molybdenum (Mo) [Im3̄m], interstitial H paired with W substituting for Mo, supercell of 108 sites, pair distance 3.62 Å, 1 shared host neighbour, H with 4 neighbouring Mo by r²SCAN → change in relaxation volume upon pair formation 0.0 Å³, max. displacement of a matrix atom 0.08 Å, Bader charge on W -0.17 e, shortest W-Mo interatomic distance 2.72 Å, off-center displacement of W 0.00 Å, Bader charge on H -0.53 e
near-interface O vacancy in HfSiO₄/Si(001), a-HfSiO₄, 0.4 Å from interface 1 = upper Si(001) surface in contact with HfSiO₄ by HSE (remark: one site in one model; shallow levels aren't counted) → equilibrium charge state for any Fermi level position in the Si gap 0.00 e
(0001)-oriented hexagonal La₂O₃ with a hydroxylated surface carrying 10.0 OH sites per nm², surface O atom (bonded to 3 La, and to Si of the adsorbate; 0.1 Å below the adsorbate-free surface's top heavy atom) beside reacted SiH2I2 (split into H2ISi (on O) and I (on La)), areal coverage of 0.83 per square nanometer by r2SCAN+rVV10 (remark: one of several forms of this termination; the surface is metastable, as it has a lower form; other products may be lower) → minimum O–La bond length 2.58 Å, d_max(O–La) 2.93 Å, O–Si bond length to the adsorbate 1.60 Å
monoclinic ZrO2 [P21/c], Pt on Zr's site, charge -1, spin 1/2, about C1 symmetry, nucleus: Zr with 7 O at 1.99 to 2.32 Å, 3.97 Å from the atom with the most spin by DD-PBE0 on HSE06 geometries (remark: this charge is never the stable one) → atomic spin population (Voronoi partitioning) 0.015 electrons
bare Cu2O(111), etch step *Cu + *OH + HCl(g) → *Cu-Cl + H2O(g) (HCl turning OH into H2O; once the site has reacted with 1 HCl), 1.24 nm² cell by r2SCAN+rVV10 (remark: other bonds change too; the surface is metastable, as it has a lower form) → Cu-Cl distance in the product between the atoms that were meant to bond 2.79 Å
amorphous InGaZnO₄ generated with a cooling rate of 3 K/ps, O atom (bonded to 1 In and 3 Zn; 3.78 Å from the defect) at interstitial H (charge -1; as a hydroxyl; nearest metals Ga at 2.3 Å, Zn at 2.4 Å, Zn at 2.5 Å, Zn at 2.6 Å and In at 2.6 Å) by r²SCAN (remark: not checked against measurements; a learned potential made the glass; it may ionize in a larger cell; metals trap two of the electrons, and in HSE06 such forms are almost never as stable as charge +1; without the cell's charged background, about 0.2 eV higher per unit of positive charge; with the core hole its sign may differ) → initial-state O 1s core-level binding energy shift relative to the O average in the defect-free film 0.15 eV, O 1s BE shift (initial state only, same atom, defective minus pristine) 0.49 eV
a-In-Zn-O (cation ratio In:Zn = 1:5), O atom (bonded to 2 In and 2 Zn; 3.68 Å from the defect) at an O vacancy holding one H (charge -1; as H on metal; the missing O was bonded to 1 In and 3 Zn; nearest metals Zn at 1.9 Å, Zn at 2.0 Å, Zn at 2.1 Å, In at 2.6 Å and Zn at 3.1 Å) by LAK on r2SCAN geometries (remark: such values missed their lab check; a learned potential made the glass; metals trap two of the electrons, and in HSE06 such forms are almost never as stable as charge +1) → ¹⁷O QCC (C_Q) -1.87 MHz
a-Ga-Zn-O (cation ratio Ga:Zn = 1:1), Zn atom (bonded to 4 O; 3.24 Å from the defect) at an O vacancy holding one H (charge -1; as H on metal; the missing O was bonded to 2 Ga and 2 Zn; nearest metals Ga at 1.1 Å, Ga at 1.7 Å, Zn at 2.3 Å, Zn at 2.4 Å and Zn at 3.5 Å) by HSE06 on r2SCAN geometries (remark: such values missed their lab check; a learned potential made the glass; metals trap two of the electrons) → ⁶⁷Zn quadrupolar coupling constant C_Q 37.7 MHz
metathesis reaction ReCl₅ + SiH(CH₃)₃ → ReHCl₄ + SiCl(CH₃)₃ in the gas phase by PW6B95-D3(BJ)//ωB97X-D3(BJ) (remark: not checked against measurements; strong spin-orbit coupling is left out) → TS enthalpy relative to isolated reactants (triplet surface, T = 298 K) 9.6 kJ mol⁻¹
alpha-quartz germanium dioxide [P3₁21], Al_Ge-Hᵢ associate, charge +1, spin 1/2, about C1 symmetry, nucleus: Ge with 4 O at 1.72 to 1.83 Å, 1.83 Å from the atom with the most spin by DD-PBE0 on HSE06 geometries (remark: HSE06, which gave the structure, may spread the hole too far; the isotropic part lacks core polarization) → ⁷³Ge isotropic HF parameter a 12.5 MHz, uniaxial part (A∥ − A_iso)/2 of the Ge-73 hyperfine tensor 0.41 MHz
isolated F atom on unsupported monolayer WS₂ (1H phase) with one upper-surface S vacancy, final site for approach from above by rev-vdW-DF2 on r2SCAN+rVV10 geometries → net spin moment 1 μ_B
clean Al(111), intact adsorbed SiH2I2, areal coverage of 0.91 per square nanometer by r2SCAN on r2SCAN+rVV10 geometries → surface work function in the presence of the adsorbate 4.58 eV